Simulation summary

When Cs2EuP4O12 (I-4) is calculated with r2SCAN, the electron mass (in the ab plane) is 0.51 m_e and the electron mass (along c) is 0.55 m_e. We ran r2SCAN+rVV10 on the potassium lithium vanadium sulfide KLi2VS4 (Ama2) and found that its electron mass (along c) is 1.9 m_e, its electron mass (along a) is 2.9 m_e and its electron mass (along b) is 10 m_e.